Simulation summary

DFT (r2SCAN) predicts that ScAl16N17 (Cmc2_1) has a shear modulus μ of 123 GPa and a Young's modulus of elasticity of 308 GPa.

DFT (r2SCAN) predicts that Ta2OsC3 (P-62m) has a shear modulus μ of 162 GPa and a Young's modulus of elasticity of 412 GPa.

r²SCAN+rVV10 gives NbVO5 (P4) a shear modulus μ of 53 GPa and a Young's modulus of elasticity of 117 GPa.

DFT-PBEsol predicts that Sr4Al2Ir2SbAsO6 (P4mm) has a shear modulus μ of 59 GPa and a Young's modulus of elasticity of 150 GPa.

DFT (r2SCAN) gives Tl2Zn3Te4 (C2/c) a shear modulus μ of 19 GPa and a Young's modulus of elasticity of 47 GPa.

r²SCAN+U predicts that Cu3SnO4 (C2/m) has a shear modulus μ of 36 GPa and a Young's modulus of elasticity of 96 GPa.

DFT (r2SCAN) gives GaSbTe (Pnma) a shear modulus μ of 10 GPa and a Young's modulus of elasticity of 24 GPa.

DFT (r2SCAN) predicts that KCaWReO8 (I-4) has a shear modulus μ of 24 GPa and a Young's modulus of elasticity of 61 GPa.

r²SCAN+rVV10 gives BeTe (beryllium telluride) (F-43m) a shear modulus μ of 43 GPa and a Young's modulus of elasticity of 104 GPa.

DFT (r2SCAN) gives WRe2N (P-6m2) a shear modulus μ of 206 GPa and a Young's modulus of elasticity of 526 GPa.

r²SCAN+U predicts that Fe4B6O13 (Cc) has a shear modulus μ of 44 GPa and a Young's modulus of elasticity of 113 GPa.

DFT (r2SCAN) gives LaPt4Cu (P-6m2) a shear modulus μ of 60 GPa and a Young's modulus of elasticity of 161 GPa.

DFT (r2SCAN) gives Zr6Ta2O17 (Ima2) a shear modulus μ of 96 GPa and a Young's modulus of elasticity of 249 GPa.

r²SCAN+rVV10 gives Al2SbTe (P-3m1) a shear modulus μ of 19 GPa and a Young's modulus of elasticity of 48 GPa.

DFT (r2SCAN) predicts that YOF (yttrium oxyfluoride) (P4/n) has a shear modulus μ of 56 GPa and a Young's modulus of elasticity of 144 GPa.

r²SCAN+rVV10 predicts that ScIn2S4 (Imma) has a shear modulus μ of 17 GPa and a Young's modulus of elasticity of 46 GPa.

r²SCAN+rVV10 predicts that MgGaGeAs3 (Cc) has a shear modulus μ of 33 GPa and a Young's modulus of elasticity of 84 GPa.

DFT (r2SCAN) predicts that Y5Pd2Bi (I4/mcm) has a shear modulus μ of 21 GPa and a Young's modulus of elasticity of 58 GPa.

DFT (r2SCAN) predicts that SrMgCd2O4 (Pmn2_1) has a shear modulus μ of 21 GPa and a Young's modulus of elasticity of 59 GPa.

r²SCAN+rVV10 gives MgBe2B2 (P-3m1) a shear modulus μ of 36 GPa and a Young's modulus of elasticity of 98 GPa.

r²SCAN+U predicts that Ni4O3(O2) (R-3m) has a shear modulus μ of 93 GPa and a Young's modulus of elasticity of 242 GPa.

DFT (r2SCAN) predicts that Ti2GaB2 (P-6m2) has a shear modulus μ of 139 GPa and a Young's modulus of elasticity of 328 GPa.

r²SCAN+rVV10 gives Cs2PtSe16 (P-4b2) a shear modulus μ of 10 GPa and a Young's modulus of elasticity of 26 GPa.

DFT (r2SCAN) predicts that Mg3BeS4 (I-42m) has a shear modulus μ of 28 GPa and a Young's modulus of elasticity of 74 GPa.